We ran r2SCAN+rVV10 on CdInSbTe [R3m] and found that its ρ is 5.70 g/cm^3, its energy relative to the most stable decomposition products is 18 meV per atom and its cohesive energy is 2.64 eV/atom.
When BaGaGe [P63/mmc] is calculated with r2SCAN, the ρ is 5.55 g/cm^3, the energy relative to the most stable decomposition products is -6 meV per atom, the cohesive energy is 3.56 eV/atom and the DOS(EF) is 0.45 per eV per atom.
We ran r2SCAN on FeCo4Al [P3m1] and found that its ρ is 7.78 g/cm^3, its energy relative to the most stable decomposition products is 34 meV per atom, its cohesive energy is 4.74 eV/atom and its DOS(EF) is 0.63 per eV per atom.
When Y5CSe4 [R-3m] is calculated with rev-vdW-DF2, the ρ is 5.81 g/cm^3, the energy relative to the most stable decomposition products is 50 meV per atom and the DOS(EF) is 0.36 per eV per atom.
We ran r2SCAN on B20 NiSi [P213] and found that its ρ is 6.48 g/cm^3, its energy relative to the most stable decomposition products is 108 meV per atom, its cohesive energy is 5.03 eV/atom and its DOS(EF) is 0.30 per eV per atom. Experimentally, NiSi (Pnma) has a density of 5.93 g/cm³.
When Pd4InGe [Pmc21] is calculated with r2SCAN, the ρ is 10.73 g/cm^3, the energy relative to the most stable decomposition products is 17 meV per atom, the cohesive energy is 4.31 eV/atom and the DOS(EF) is 0.23 per eV per atom.
We ran r2SCAN on rock salt-derived Mg2NbN3 [C2/m] and found that its ρ is 4.88 g/cm^3, its energy relative to the most stable decomposition products is 17 meV per atom and its cohesive energy is 5.26 eV/atom.
We ran r2SCAN+rVV10 on orthorhombic PrGaO3 and found that its ρ is 7.39 g/cm^3 and its energy relative to the most stable decomposition products is -30 meV per atom. As measured, PrGaO3 (Pnma) has a density of 7.399 g/cm³ (perovskite, from unit-cell volume).
When HoAlO3 perovskite is calculated with r2SCAN, the ρ is 7.91 g/cm^3 and the energy relative to the most stable decomposition products is -4 meV per atom.
When AlV3O6 [C2] is calculated with r2SCAN+U, the ρ is 4.31 g/cm^3 and the energy relative to the most stable decomposition products is 76 meV per atom.
When TlSbF6 [R-3m] is calculated with r2SCAN+rVV10, the ρ is 5.70 g/cm^3, the energy relative to the most stable decomposition products is 10 meV per atom and the cohesive energy is 3.80 eV/atom.
When RbSrNb2O6 [P4/mmm] is calculated with r2SCAN, the ρ is 5.75 g/cm^3, the energy relative to the most stable decomposition products is -21 meV per atom, the cohesive energy is 6.19 eV/atom and the DOS(EF) is 0.20 per eV per atom.
We ran r2SCAN on ZrFe3Ge2 [Pmmn] and found that its ρ is 7.61 g/cm^3, its energy relative to the most stable decomposition products is 55 meV per atom, its cohesive energy is 4.87 eV/atom and its DOS(EF) is 0.50 per eV per atom.
We ran r2SCAN on Al4B6O15 [R3] and found that its ρ is 2.80 g/cm^3, its energy relative to the most stable decomposition products is -6 meV per atom and its cohesive energy is 6.65 eV/atom.
We ran r2SCAN on AgAl3As2Se2 [P-4m2] and found that its ρ is 4.34 g/cm^3, its energy relative to the most stable decomposition products is 19 meV per atom and its cohesive energy is 3.72 eV/atom.
When CaGeSe2 [Pm] is calculated with r2SCAN+rVV10, the ρ is 4.50 g/cm^3, the energy relative to the most stable decomposition products is 37 meV per atom and the cohesive energy is 4.17 eV/atom.